Simulation summary

GGA-PBEsol gives WMoO₆ in P4cc (ε_biax = -0.5% in the (100) plane) a lattice constant c of 7.934 Å, a density of 5.841 g/cm³, a mean distance to the nearest neighbour of 1.812 Å, a longest distance from W to its first shell of neighbours of 1.897 Å and a strain normal to the (100) plane of 0.102 %.
GGA-PBE gives MnFe₂ in P-3m1 (ε_biax = +1.5% in the (10-10) plane) a lattice constant c of 2.467 Å, a density of 8.018 g/cm³, a mean distance to the nearest neighbour of 2.443 Å, a shortest distance from Mn to its first shell of neighbours of 2.444 Å, a longest distance from Mn to its first shell of neighbours of 2.473 Å and a strain normal to the (10-10) plane of -1.149 %.